First-principles data

1. Sr2MoWO8 in I-4: r²SCANh (remark: doubtful: it includes the strain energy of another functional's geometry) energy of mixing ΔE_mix (reference states: SrWO4 and SrMoO4, both in space group I41/a) 0.150 meV per atom